Calculations on the dissociation of adsorbed RuCl2(CO)3 into adsorbed RuCl(CO)3 and Cl on Si-precovered Ru(0001) (11.8 Si atoms per nm²) (in-plane cell area 1.02 nm²) with harmonic transition-state theory on optB88-vdW//rev-vdW-DF2 (remark: the same calculation in rev-vdW-DF2 missed its lab check on clean surfaces' barriers; the surface itself rearranges; an adsorbed state may be short-lived; it may split as it lands; the layer has a lower arrangement that the search missed; an earlier saddle may be higher; may be too fast, as any rise to the separated fragments isn't counted) yield a lg(k$_{fwd}$/s⁻¹) at 200 °C of 11.2, a lg(k$_{fwd}$/s⁻¹) at 300 °C of 11.5 and a lg(k$_{fwd}$/s⁻¹) at 400 °C of 11.7.

Calculations on NH$_{2}$NH* → NH$_{2}$* + NH* on Rh(100) with harmonic transition-state theory on r²SCAN+rVV10//rev-vdW-DF2 (remark: the same calculation in rev-vdW-DF2 missed its lab check on barriers) yield a lg(k$_{fwd}$/s⁻¹) at 200 °C of 7.8, a lg(k$_{fwd}$/s⁻¹) at 300 °C of 8.9, a lg(k$_{fwd}$/s⁻¹) at 400 °C of 9.6 and a log10 of the reverse rate constant in s⁻¹ at 300 °C, per site at unit coverages of -7.6.